{"compound": "o-HfO2", "space_group": "Pca21", "system": "Si-on-Hf substitution next to a Sr-on-Hf substitution, charge -2, C1 symmetry, local vibrational mode: the 2nd highest of 3", "method": "r²SCAN", "fractional contribution of the defect's silicon atom to the kinetic energy of the mode": 0.28, "proportion of the vibrational mode's kinetic energy carried by an O neighbour 1.66 Å away from the Si of the defect (greater share of 2 such neighbours)": 0.25, "proportion of the vibrational mode's kinetic energy carried by an O neighbour 1.66 Å away from the Si of the defect (lesser share of 2 such neighbours)": 0.21, "fractional contribution to the kinetic energy of the mode from one oxygen atom located 1.68 Å from the defect silicon": 0.08}
{"compound": "α-Al2O3", "space_group": "R-3c", "system": "Mg-on-Al substitution next to a Mg-on-Al substitution, charge -1, spin 1/2, about C1 symmetry, nucleus: Al with 6 O at 1.83 to 2.01 Å, 1.83 Å from the atom with the most spin", "method": "HSE", "e²qQ/h of ²⁷Al [MHz]": 2.86, "η_Q": 0.89, "Voronoi spin population of the atom [electrons]": -0.008, "site-projected net spin of s character (PAW sphere) [electrons]": -0.003, "PAW-sphere p spin population of the atom [electrons]": -0.005, "integrated d spin density inside the atomic PAW sphere [electrons]": -0.002}
{"compound": "polar orthorhombic (Pca21) ZrO2 with Se on 3.12% of the anion sites", "system": "stress-free, Zr32O62Se2 cell, uniform polarization reversal with the polar and spacer layers swapping roles", "method": "LDA", "remark": "the same calculation in r2SCAN+rVV10 missed its lab check; real films switch at far lower fields", "forward intrinsic coercive field (maximum-slope estimate from the switching path) [MV/cm]": 14.6, "intrinsic E_c from the steepest slope of the path (backward) [MV/cm]": 9.5}
{"compound": "bare Pt(111)", "system": "C atom (bonded to 3 H and Si; one of 2 alike) of intact adsorbed SiMe2(NMe2)2, coverage 0.94 per nm²", "method": "r2SCAN ΔSCF on r2SCAN+rVV10 geometries", "remark": "its lab check passed, but had no case like this", "BE(C 1s) relative to the Fermi edge with single-line experimental calibration [eV]": 284.19}
{"compound": "amorphous In-Ga-Zn oxide (In:Ga:Zn = 2:3:1)", "system": "O atom (bonded to 2 In, 1 Ga and 1 Zn; 3.38 Å from the defect) at interstitial H (charge +1; as a hydroxyl; nearest metals Ga at 2.6 Å, Zn at 2.6 Å, In at 2.7 Å, In at 2.7 Å and In at 2.7 Å)", "method": "LAK on r2SCAN geometries", "remark": "such values missed their lab check; a learned potential made the glass; the structure isn't a minimum in HSE06; includes a lasting rearrangement of the glass", "¹⁷O quadrupole coupling C_Q (eQV_zz/h) [MHz]": 3.04}
{"compound": "zinc-blende CdS", "space_group": "F-43m", "system": "Pd interstitial defect, in the growth that favours it most, with chemical potentials relative to the elements of -0.14 eV for Pd", "method": "r2SCAN with HSE06 band edges", "remark": "a lower state may be missing; the defect may not keep this charge in a larger cell; an unsure finite-size correction; not checked against measurements", "defect formation energy at the valence band maximum (q = +3) [eV]": 0.96}
{"compound": "anatase TiO2(001) surface hydroxylated with 4.7 singly coordinated (terminal) OH per nm²", "system": "reaction O-H* + Ti(NEt2)4 → O-Ti(NEt2)3* + HNEt2 (first ligand exchange), 1.28 nm² cell", "method": "r2SCAN+rVV10", "remark": "not checked against measurements", "energy of reaction between isolated reactants and isolated products [eV]": -1.54, "overall reaction energy at the best site found, separated reactants to separated products [eV]": -1.93, "reaction energy to the adsorbed product state, referenced to the separated reactants, before desorption [eV]": -1.81, "E_des (product) [eV]": 0.27}
{"compound": "a parallel bilayer of CdI2-type ZnI2 in AbC AbC stacking", "system": "sites lettered from the bottom, anions in capitals", "method": "rev-vdW-DF2", "remark": "not checked against measurements", "computed energy gap [eV]": 1.83}
{"compound": "amorphous mixed oxide of indium, gallium and zinc in the atomic proportions 4:1:1", "system": "metal atom (of those within 4 Å) whose 1s level changes most at interstitial H (charge +1)", "method": "r²SCAN", "remark": "such values missed their lab check; a learned potential made the glass; some sites include a lasting rearrangement of the glass", "⁶⁷Zn QCC magnitude (C_Q), avg. of 4 sites where the metal is Zn [MHz]": 23.4, "min abs(C_Q) of ⁶⁷Zn over 4 sites where the atom is Zn [MHz]": 14.6, "⁶⁷Zn NMR quadrupolar coupling magnitude abs(C_Q), highest of 4 Zn sites [MHz]": 28.6, "variability (1 SD) in the magnitude of the ⁶⁷Zn QCC (C_Q) across 4 Zn-occupied sites [MHz]": 6.2}
{"compound": "the gas-phase ion-pair formation e⁻ + Zr(tBu)(OMe)3 → Zr(OMe)3⁺ + tBu⁻ + e⁻", "method": "r2SCAN-D4//ωB97X-D3(BJ)", "remark": "not checked against measurements", "thermodynamic energy threshold E_thr at 0 K [eV]": 8.42}
{"compound": "amorphous mixed oxide of indium, gallium and zinc in the atomic proportions 3:2:1", "system": "In atom (bonded to 6 O at 2.11 to 2.53 Å), defect-free, quenched sample 4", "method": "HSE06 on r2SCAN geometries", "remark": "such values missed their lab check, which had only other elements; a learned potential made the glass", "¹¹⁵In C_Q [MHz]": 201}
{"compound": "one Ca atom on free-standing monolayer 1T-SnS2 with one S vacancy in the upper face", "method": "RPBE on r2SCAN+rVV10 geometries", "remark": "the same calculation in r2SCAN+rVV10 missed its lab check", "energy at the top of the pass-through barrier, relative to the atom far from the sheet [eV]": -2.87, "saddle-point energy for permeation through the sheet, relative to an adatom on the pristine sheet [eV]": 0.42}
{"compound": "ordered Hf0.5Zr0.5O2", "space_group": "Pc", "system": "Y-on-Zr substitution next to an O vacancy, polar orthorhombic phase, Hf and Zr in alternate (001) planes, charge 0, spin 1/2, on the O site with 1 Hf and 2 Zr at a mean 2.11 Å, about C1 symmetry, nucleus: Zr with 6 O at 2.01 to 2.25 Å, 3.59 Å from the atom with the most spin", "method": "HSE", "f-orbital spin population in the atom's PAW sphere [electrons]": 0.001}
{"compound": "Cu diffusion along the coherent interface of Al(111) with Ti-terminated TiN(111)", "system": "matched at 1:1 surface cells, rotated by 0°, TiN strained by -5.6% and -5.6%", "method": "r²SCAN", "remark": "this method missed its lab check; an idealized interface", "ΔE_sub of Cu relative to the most stable Cu state there [eV]": 0.00, "E(Cu_Al + V_Al pair) − E(most stable Cu state there) [eV]": 0.76}
{"compound": "InP (indium phosphide)", "system": "In interstitial, net spin 1 μB at charge +2 and 0 μB at charge +1", "method": "HSE", "mass-weighted atomic displacement between the relaxed +2 and +1 charge states [amu^½ Å]": 1.65, "largest atomic displacement between the +2 and +1 charge states [Å]": 0.08}
{"compound": "HF-mediated Si–Ge bond scission in the SiGe model cluster SiF3-GeH3 in water", "system": "3 further explicit waters, etchant at 1 mol/L, associative path", "method": "ωB97M-V/SMD//B3LYP-D4", "remark": "this method missed its lab check", "electronic energy of the post-reactive complex measured from the reactants at infinite separation [kJ/mol]": -155.4}
{"compound": "one Nb atom on free-standing monolayer 1H-WSe2 with two neighbouring empty Se columns", "system": "where it lands", "method": "r2SCAN+rVV10", "remark": "this method missed its lab check", "d_⊥ from the sheet mid-plane [Å]": 1.67}
{"compound": "β-Ga2O3", "system": "Ga vacancy next to a H interstitial defect, on the Ga site with 4 O neighbours at a mean 1.84 Å, net spin 2 μB at charge 0 and 1 μB at charge -1, in a metastable form at charge 0", "method": "DD-r2SCAN", "remark": "one charge is never the lowest (negative U); the spin is unsure", "mass-weighted atomic displacement between the relaxed 0 and -1 charge states [amu^½ Å]": 2.67, "largest atomic displacement between the 0 and -1 charge states [Å]": 0.24}
{"compound": "a single Ta adatom on Ni(111) under 1.5% of biaxial tension", "method": "transition-state theory on r2SCAN+rVV10 with RPBE's prefactor", "remark": "not checked against measurements", "per-path rate constant for hopping in the lowest-barrier direction at 25 °C [s⁻¹]": 5.2e+09, "per-path rate constant for hopping in the lowest-barrier direction at 100 °C [s⁻¹]": 1.8e+10, "per-path rate constant for hopping in the lowest-barrier direction at 250 °C [s⁻¹]": 7.3e+10}
{"compound": "amorphous Ga-Zn-O with Ga:Zn = 5:1", "system": "O atom (neighbours Ga at 1.82 Å (which has 4 O), Ga at 1.85 Å (4 O), Zn at 2.08 Å (4 O)), defect-free, quenched sample 7, 1 eV broadening, energy scale calibrated to ZnO's measured peak", "method": "LAK with a full core hole on r2SCAN geometries", "remark": "such values missed their lab check; a learned potential made the glass", "onset energy of the oxygen K-edge NEXAFS spectrum at the 0.25 Mb level [eV]": 532.74, "centre of gravity of the oxygen K-edge X-ray absorption spectrum over 528–548 eV [eV]": 538.32, "O K-edge XAS peak position (1st of 2 peaks) [eV]": 534.6, "O K-edge NEXAFS peak energy (2nd peak out of 2) [eV]": 544.6}
{"compound": "reaction Ru(chd)(CO)3* → Ru(cyclo[CH2CHCHCHCHCH])(CO)3* + H* on Ru(10-15) precovered with 11.8 H per nm²", "system": "1.69 nm² cell, chd: 1,3-cyclohexadiene", "method": "r2SCAN+rVV10//rev-vdW-DF2", "remark": "the same calculation in rev-vdW-DF2 missed its lab check on clean surfaces' barriers; it binds differently on the clean surface", "transition-state destabilization relative to the clean surface, both energies referenced to the gas (positive = less stable) [eV]": 1.72}
{"compound": "diamond-cubic Ge", "space_group": "Fd-3m", "system": "As on Ge's site next to a vacancy of Ge, at the measured lattice, charge 0, spin 1/2, about Cs symmetry, nucleus: Ge with 3 Ge at 2.47 to 2.55 Å, 3.52 Å from the atom with the most spin, mean of 2 alike", "method": "PBEsol on HSE06 geometries", "remark": "probably depends on the cell's size; sensitive to the k-mesh; the isotropic part lacks core polarization", "⁷³Ge isotropic HF parameter a [MHz]": -25.2, "anisotropic ⁷³Ge hyperfine coupling constant b (A∥ = a + 2b) [MHz]": -1.59}
{"compound": "Ta(CH3)3Cl2* ⟶ Ta(CH2)(CH3)2Cl2* + H* on a 17.2 nm⁻² H-precovered, Al-terminated Al3Ta(110) surface", "system": "1.4 nm² cell", "method": "RPBE//rev-vdW-DF2", "remark": "the surface itself rearranges; the layer rearranges into a higher form than its reference, and a lower one may exist; the search may have missed a lower arrangement of the layer; may include a further rebuilding of the surface; a lower path may have been missed", "E_a,app (from the gas-phase reactant) [eV]": 2.24}
{"compound": "reaction Ir(cyclo[CH2CH2CHCHCH2CHCHCH])(Cp)* → Ir(Cp)* + cyclo[CH2CH2CHCHCH2CHCHCH]* on Ir(100)", "method": "harmonic transition-state theory on RPBE//rev-vdW-DF2", "remark": "a much lower path may exist; an earlier saddle may be higher", "lg(k_rev/s⁻¹) at 300 °C, site-normalised, unit coverages": -12.2}